Computed values

| compound | system | theory | remark | ¹⁷O quadrupole coupling C_Q (eQV_zz/h) [MHz] |
|---|---|---|---|---|
| low-density amorphous InGaZnO₄ (5.53 g/cm³) | O atom (bonded to 1 Ga and 3 Zn; 3.14 Å from the defect) at an O vacancy holding one H (charge -1; as H on metal; the missing O was bonded to 1 Ga and 3 Zn; nearest metals Zn at 2.0 Å, Ga at 2.2 Å, Zn at 2.5 Å, Zn at 2.5 Å and Zn at 2.7 Å) | LAK on r2SCAN geometries | such values missed their lab check; a learned potential made the glass; it may ionize in a larger cell; metals trap two of the electrons, and in HSE06 such forms are almost never as stable as charge +1 | 2.71 |